Simulation summary

DFT (r2SCAN) predicts that a (0 0 1)-oriented surface of Mn$_{2}$Co$_{11}$Pt$_{7}$ (space group P$\bar{1}$) has a γ$_{surf}$ of 1.6 J/m². DFT (r2SCAN) gives the (100) surface of Ca5Ge3O11 (space group C2/m) (remark: perhaps lowered by a distortion) a γ$_{surf}$ of 0.8 J/m². DFT (r2SCAN) predicts that a (0 0 1)-oriented surface of zinc metagermanate (ZnGeO$_{3}$) (space group C2/c) has a γ$_{surf}$ of 0.6 J/m². DFT (r2SCAN) predicts that a (2 1 0)-oriented surface of FeRuIrGe (space group P2$_{1}$/m) has a γ$_{surf}$ of 1.9 J/m². r²SCAN+rVV10 gives a (1 0 $\bar{1}$)-oriented surface of Cs$_{12}$(HF)(SH)$_{6}$(SeH)$_{4}$Te (space group Pm) (alt. termination) a γ$_{surf}$ of 0.2 J/m². DFT (r2SCAN) predicts that the (10-11) surface of NiSe (space group R3m) has a γ$_{surf}$ of 0.6 J/m². DFT (r2SCAN) gives a (1 0 5)-oriented surface of SnGe$_{2}$ (space group I4$_{1}$/amd) a γ$_{surf}$ of 0.9 J/m². DFT (r2SCAN) gives a (0 1 4)-oriented surface of Mg$_{8}$Rh$_{4}$BeB$_{23}$ (space group Pm) a γ$_{surf}$ of 1.9 J/m².